AgIr4Ni3 (P-4m2, No. 115) by PBEsol -> formation energy 0.1 eV per atom